Computed values

CuMgInTe3 (Cm, No. 8) | strained cells' stresses (r2SCAN+rVV10) | longitudinal modulus used as AMSET input 70 GPa
LaBi3Ge3Se9S3 (Cc, No. 9), temperature: 300 | Boltzmann equation in PET-MAD, on a structure that the potential relaxed and DFT didn't | Tr(κ_L)/3 at 300 K (BTE, ML interatomic potential) 0.34 W/m·K | BTE-calculated κ_latt in the direction of easiest heat flow at 300 K (ML interatomic potential) 0.37 W/m·K | lattice thermal conductivity along the least conductive direction at 300 K (BTE, machine-learned potential) 0.29 W/m·K | MLIP-based Boltzmann-transport lattice thermal conductivity anisotropy (highest/lowest direction) at 300 K 1.25 | direction-averaged LTC in the isotopically pure limit at 300 K (MLP-based phonon BTE) 0.34 W/m·K | MLIP-BTE average phonon linewidth normalized by frequency at 300 K 3.55 %
Y2AlMoO6 (P21/c, No. 14) | r2SCAN+U | density 5.83 g/cc | formation energy with respect to competing phases 15 meV/atom
ZnBeSi2N4 (Pc, No. 7) | HSE | calculated bandgap energy 6.0 eV